DFT results

amorphous gallium-zinc oxide (5:1 Ga:Zn), O atom (bonded to 3 Ga; 3.75 Å from the defect) at an O vacancy (charge 0; the missing O was bonded to 3 Ga; nearest metals Ga at 1.5 Å, Ga at 1.7 Å, Ga at 2.9 Å, Ga at 3.0 Å and Zn at 3.5 Å) by LAK on r2SCAN geometries (remark: such values missed their lab check; a learned potential made the glass) -> ¹⁷O NMR quadrupolar coupling parameter C_Q 5.94 MHz
amorphous In-Ga-Zn oxide (In:Ga:Zn = 1:4:1), O atom (bonded to 1 In and 2 Ga at 1.85 to 2.16 Å), defect-free, quenched sample 8 by r2SCAN with semicore states (remark: such values missed their lab check; a learned potential made the glass) -> ¹⁷O NMR quadrupolar coupling parameter C_Q 5.42 MHz
amorphous indium-gallium oxide (1:2 In:Ga), O atom (bonded to 3 In and 1 Ga at 1.92 to 2.38 Å), quenched, defect-free, sample ID 3 by LAK on r2SCAN geometries (remark: such values missed their lab check; a learned potential made the glass) -> ¹⁷O NMR quadrupolar coupling parameter C_Q -1.20 MHz
amorphous gallium-zinc oxide (1:1 Ga:Zn), O atom (bonded to 2 Ga and 1 Zn; 3.23 Å from the defect) (the higher in coupling of 2 such) at an O vacancy with one H 2.4 Å away (charge -1; as H on metal; the missing O was bonded to 1 Ga and 2 Zn; the metals nearest to the vacant site are Ga at 1.4 Å, Zn at 1.6 Å, Zn at 1.7 Å, Ga at 3.3 Å and Ga at 3.4 Å) by HSE06 on r2SCAN geometries (remark: such values missed their lab check; a learned potential made the glass; metals trap two of the electrons; the sign means little, as η is near 1) -> ¹⁷O NMR quadrupolar coupling parameter C_Q 5.79 MHz
amorphous indium-gallium oxide (1:5 In:Ga), O atom (bonded to 3 Ga at 1.86 to 1.88 Å) (the 3rd highest in coupling of 3 such), quenched, defect-free, sample ID 4 by r2SCAN with semicore states (remark: such values missed their lab check; a learned potential made the glass) -> ¹⁷O NMR quadrupolar coupling parameter C_Q 5.41 MHz